Computed values

MEAM (force field) predicts that a (001)-oriented Zr8Cu surface [No. 139] (slab thickness = 6.3 Å) has a surface energy σ of 2.42 J m⁻². BLYP predicts that a (101)-oriented Ru2Al3 surface [No. 139] (slab thickness = 9.0 Å) has a surface energy σ of 1.92 J m⁻². vdW-DF3-opt2 predicts that a (110)-oriented NbRhCuIn surface [No. 216] (slab thickness = 11.1 Å) (remark: doubtful: it includes the strain energy of another functional's geometry) has a surface energy σ of 1.88 J m⁻². optB88-vdW gives a (110)-oriented WPt2Ni2 surface [No. 12] (slab thickness = 9.5 Å) (remark: doubtful: it includes the strain energy of another functional's geometry) a surface energy σ of 2.77 J m⁻². SevenNet-0 (machine-learned potential) gives the (11-20) surface of Zr2AgZn6 [P6/mmm] (7.6 Å film) a surface energy σ of 1.17 J m⁻². SOGGA gives a (001)-oriented Co3PtNi2 surface [No. 141] (slab thickness = 5.3 Å) (remark: doubtful: it includes the strain energy of another functional's geometry) a surface energy σ of 3.05 J m⁻². HISS+SOC predicts that a (100)-oriented Y2Pt2In3 surface [No. 12] (slab thickness = 9.5 Å) (remark: doubtful: it includes the strain energy of another functional's geometry) has a surface energy σ of 1.25 J m⁻². HSE12s gives the (10-10) surface of Nb2Cu3Al [P63/mmc] (8.5 Å film) (remark: doubtful: it includes the strain energy of another functional's geometry) a surface energy σ of 1.95 J m⁻². EAM (force field) gives a (11-20)-oriented Co2Pd2Ni3 surface [No. 160] (slab thickness = 5.1 Å) a surface energy σ of 1.87 J m⁻². r2SCAN+rVV10+SOC gives the (101) surface of Hg2SiTe4 [I-42m] (5.6 Å film) (remark: doubtful: it includes the strain energy of another functional's geometry) a surface energy σ of 0.22 J m⁻². hybrid DFT (HSE06) gives a (010)-oriented BaMg2S3 surface [No. 71] (slab thickness = 10.3 Å) a surface energy σ of 0.42 J m⁻². DFT (r2SCAN) gives a (010)-oriented ZnP2 surface [No. 33] (slab thickness = 5.1 Å) a surface energy σ of 1.05 J m⁻².